Calculated properties

Cd$_4$SeS$_2$Te (Pmm2, orthorhombic) was studied in DFT (LDA), where its atomic volume equals 27 A^3/atom.
Ti substituting for In (next to 2 As and 2 P) in In2Ga4PAs5 (Pm) (1 in 4) was studied in DFT-PBEsol, where its calculated largest energy gap near the Fermi level equals 0.285 eV and its calculated electronic gap between occupied and empty levels equals 0.000 eV.
Within HSE06@PBE, the (1 0 0) facet of Al$_3$PAs$_2$ (I$\bar{4}$m2, tetragonal) (9.9-Å-thick slab) is found to have a calculated smallest valence-to-conduction band gap at the same k-point of 1.806 eV.
Within DFT-PBE, ZrSnSe$_4$ (zirconium tin selenide) (P2/m, monoclinic) is found to have a density of states within about 0.2 eV of the Fermi energy of 0.233 states/eV per atom.
Within SevenNet-0+D3(BJ) (machine-learned potential), a silicon dopant on an indium site (site 2 of 2) in In$_2$GaAlN$_4$ (indium gallium aluminum nitride) (I$\bar{4}$, tetragonal) (on 1 of 8 sublattice sites) is found to have a substitution energy of -2.3 eV.
Within DFT-r2SCAN, the (11-20) surface of GaAlP2 (P3m1) (3.8 Å film) is found to have an electron affinity χ of 3.7 eV.
TiFeSb (F-43m) was studied in BLYP, where its density of states within about 0.2 eV of the Fermi energy equals 0.939 states/eV per atom, its Fermi velocity averaged over the Fermi surface equals 2.108 10⁵ m/s, its spin polarisation of the electronic states near the Fermi level equals -71.22 % and its maximum local spin moment equals 1.149 Bohr magnetons.
A free-standing 2D crystal of hexagonal GaS (thickness of 4 layers) was studied in r²SCAN+D3(BJ)-ATM, where its electron affinity χ equals 3.9 eV.
PtNiSi (P3m1) was studied in DFT-PBE, where its density of states within about 0.2 eV of the Fermi energy equals 0.395 states/eV per atom, its G$_{VRH}$ equals 58.09 GPa, its VRH Young's modulus equals 156.1 GPa, its elastic constant C$_{11}$ equals 285.4 GPa, its elastic constant C$_{12}$ equals 152.5 GPa and its elastic constant C$_{13}$ equals 129.1 GPa.
Within PET-OMat-S (machine-learned potential), Ag substituting for Ru in marcasite-type RuSb2 (Pnnm) (1 in 8) is found to have a substitution energy of 1.4 eV.
Within DFT-HSE06, a bromine dopant on a selenium site (site 1 of 3) in W$_2$SSe$_3$ (P3m1, trigonal) (on 1 of 12 sublattice sites) (remark: doubtful: the moment doesn't fit the electron count, so bands are partly filled on this k-mesh) is found to have a calculated largest energy gap near the Fermi level of 0.811 eV, a calculated electronic gap between occupied and empty levels of 0.000 eV, a total spin magnetic moment of the cell of 0.500 Bohr magnetons and a maximum local spin moment of 0.087 Bohr magnetons.
Within revTPSS, the (1 1 0) facet of chalcopyrite CuBS$_2$ (3.5-Å-thick slab) is found to have an electron affinity χ of 3.6 eV.